DFT results

gaseous Rh(C5Me5)⁻, quartet, anion of: (pentamethylcyclopentadienyl)rhodium
functional: B2GP-PLYP-D3(BJ)//ωB97X-D3(BJ)
remark: the doublet is spin-contaminated, so the true gap may differ much
electronic energy of the doublet relative to the quartet: 0.37 eV

gaseous FeF(CO)3, name: tricarbonylfluoroiron
functional: ωB97M-V//ωB97X-D3(BJ)
remark: a ground state's spin is unsure
electronic energy of the doublet relative to the quartet: 0.16 eV

gaseous CoOBr2, name: dibromooxocobalt
functional: r²SCAN-D4//ωB97X-D3(BJ)
remark: the doublet is spin-contaminated, so the true gap may differ much
electronic energy of the doublet relative to the quartet: 0.72 eV

gaseous V(O)Me⁻, quartet, anion of: methyloxovanadium
functional: B2GP-PLYP-D3(BJ)//ωB97X-D3(BJ)
remark: the doublet is spin-contaminated, so the true gap may differ much
electronic energy of the doublet relative to the quartet: 0.28 eV

gaseous IrCl⁺, quartet, cation of: iridium monochloride
functional: PBE0-D3(BJ)//ωB97X-D3(BJ)
remark: the doublet is spin-contaminated, so the true gap may differ much
electronic energy of the doublet relative to the quartet: 0.44 eV

gaseous MoBr2(CO)⁻, quartet, anion of: dibromo(carbonyl)molybdenum
functional: ωB97M-V//ωB97X-D3(BJ)
remark: the doublet is spin-contaminated, so the true gap may differ much
electronic energy of the doublet relative to the quartet: 0.23 eV

gaseous MoCl3(PMe3), name: trichloro(trimethylphosphine)molybdenum
functional: ωB97M-V//ωB97X-D3(BJ)
remark: a ground state's spin is unsure
electronic energy of the doublet relative to the quartet: 0.04 eV

gaseous NbO(NH2)⁻, quartet, anion of: amidooxoniobium
functional: ωB97M-V//ωB97X-D3(BJ)
remark: the doublet is spin-contaminated, so the true gap may differ much; a ground state's spin is unsure
electronic energy of the doublet relative to the quartet: 0.06 eV

gaseous TiCpBr⁻, quartet, anion of: bromo(cyclopentadienyl)titanium
functional: PBE0-D3(BJ)//ωB97X-D3(BJ)
remark: the doublet is spin-contaminated, so the true gap may differ much; a ground state's spin is unsure
electronic energy of the doublet relative to the quartet: 0.35 eV

gaseous PtF6⁺, quartet, cation of: platinum hexafluoride
functional: r²SCAN-D4//ωB97X-D3(BJ)
remark: the doublet is spin-contaminated, so the true gap may differ much
electronic energy of the doublet relative to the quartet: 0.29 eV

gaseous Ta(NH2)⁺, quartet, cation of: amidotantalum
functional: PBE0-D3(BJ)//ωB97X-D3(BJ)
remark: the doublet is spin-contaminated, so the true gap may differ much; a ground state's spin is unsure
electronic energy of the doublet relative to the quartet: 0.31 eV

gaseous RhFCl2⁺, quartet, cation of: dichlorofluororhodium
functional: r²SCAN-D4//ωB97X-D3(BJ)
remark: a ground state's spin is unsure
electronic energy of the doublet relative to the quartet: 0.40 eV

gaseous Nb(O)Me⁻, quartet, anion of: methyloxoniobium
functional: ωB97M-V//ωB97X-D3(BJ)
remark: the doublet is spin-contaminated, so the true gap may differ much; a ground state's spin is unsure
electronic energy of the doublet relative to the quartet: 0.00 eV

gaseous RuCl3(NH2)⁻, quartet, anion of: amidotrichlororuthenium
functional: r²SCAN-D4//ωB97X-D3(BJ)
remark: a ground state's spin is unsure
electronic energy of the doublet relative to the quartet: 0.26 eV

gaseous PdCl2⁺, quartet, cation of: palladium dichloride
functional: ωB97M-V//ωB97X-D3(BJ)
remark: the doublet is spin-contaminated, so the true gap may differ much
electronic energy of the doublet relative to the quartet: 0.19 eV

gaseous FeBr2(CO)2⁻, quartet, anion of: dibromodicarbonyliron
functional: r²SCAN-D4//ωB97X-D3(BJ)
electronic energy of the doublet relative to the quartet: 0.02 eV

gaseous Si(NH3)⁻, quartet, in loosely held pieces, anion of: amminesilicon
functional: B2GP-PLYP-D3(BJ)//ωB97X-D3(BJ)
remark: the doublet is spin-contaminated, so the true gap may differ much
electronic energy of the doublet relative to the quartet: 0.45 eV

gaseous PdOF, name: fluorooxopalladium
functional: ωB97M-V//ωB97X-D3(BJ)
remark: the doublet is spin-contaminated, so the true gap may differ much
electronic energy of the doublet relative to the quartet: 0.33 eV

gaseous MoCp(NH2)⁺, quartet, cation of: amido(cyclopentadienyl)molybdenum
functional: r²SCAN-D4//ωB97X-D3(BJ)
remark: the doublet is spin-contaminated, so the true gap may differ much
electronic energy of the doublet relative to the quartet: 0.46 eV

gaseous Si2⁺, quartet, cation of: disilicon
functional: r²SCAN-D4//ωB97X-D3(BJ)
remark: the doublet is spin-contaminated, so the true gap may differ much
electronic energy of the doublet relative to the quartet: 0.20 eV

gaseous NbOBr⁻, quartet, anion of: bromooxoniobium
functional: PBE0-D3(BJ)//ωB97X-D3(BJ)
remark: the doublet is spin-contaminated, so the true gap may differ much
electronic energy of the doublet relative to the quartet: 0.40 eV

gaseous IrF3⁻, quartet, anion of: iridium trifluoride
functional: r²SCAN-D4//ωB97X-D3(BJ)
remark: a ground state's spin is unsure
electronic energy of the doublet relative to the quartet: 0.19 eV

gaseous PdOBr, name: bromooxopalladium
functional: ωB97M-V//ωB97X-D3(BJ)
remark: the doublet is spin-contaminated, so the true gap may differ much
electronic energy of the doublet relative to the quartet: 0.35 eV

gaseous Mo(NtBu)H2⁻, quartet, anion of: (tert-butylimido)dihydridomolybdenum
functional: r²SCAN-D4//ωB97X-D3(BJ)
electronic energy of the doublet relative to the quartet: 0.31 eV

gaseous NbCl3⁻, quartet, anion of: niobium trichloride
functional: ωB97M-V//ωB97X-D3(BJ)
remark: the doublet is spin-contaminated, so the true gap may differ much
electronic energy of the doublet relative to the quartet: 0.50 eV

gaseous WOCl, name: chlorooxotungsten
functional: B2GP-PLYP-D3(BJ)//ωB97X-D3(BJ)
remark: the doublet is spin-contaminated, so the true gap may differ much
electronic energy of the doublet relative to the quartet: 0.46 eV

gaseous NbO(OH)⁻, quartet, anion of: hydroxooxoniobium
functional: r²SCAN-D4//ωB97X-D3(BJ)
remark: the doublet is spin-contaminated, so the true gap may differ much; a ground state's spin is unsure
electronic energy of the doublet relative to the quartet: 0.19 eV

gaseous FeOF2⁺, quartet, cation of: difluorooxoiron
functional: B2GP-PLYP-D3(BJ)//ωB97X-D3(BJ)
remark: the doublet is spin-contaminated, so the true gap may differ much; a ground state's spin is unsure
electronic energy of the doublet relative to the quartet: 0.31 eV

gaseous CoI(CO)2⁺, quartet, cation of: dicarbonyliodocobalt
functional: ωB97M-V//ωB97X-D3(BJ)
remark: the doublet is spin-contaminated, so the true gap may differ much; a ground state's spin is unsure
electronic energy of the doublet relative to the quartet: 0.12 eV

gaseous B(CO), name: carbonylboron
functional: r²SCAN-D4//ωB97X-D3(BJ)
electronic energy of the doublet relative to the quartet: 0.62 eV

gaseous TaClBr2⁻, quartet, anion of: dibromochlorotantalum
functional: r²SCAN-D4//ωB97X-D3(BJ)
electronic energy of the doublet relative to the quartet: 0.28 eV

gaseous Mo(iPrCp)H2, name: dihydrido(isopropylcyclopentadienyl)molybdenum
functional: ωB97M-V//ωB97X-D3(BJ)
electronic energy of the doublet relative to the quartet: 0.20 eV